First-principles data

We ran r²SCAN+rVV10 on a (010)-oriented surface of Ag2CdGeTeS3 in #8 (remark: on (010), S next to Ag and Cd, H to S) and found that its E_ads(dissociated H2S, adjacent fragments, this run's functional) is -1.23 eV.